First-principles data

VIr2Zn in P4/mmm, -2% biaxial strain in the (001) plane | OFR2 | volume 13 Å³/atom
Ba2SrZnS4 in P2/m | hybrid DFT (HSE06) (remark: doubtful) | hole mass (harmonic mean over directions) 0.877 m_e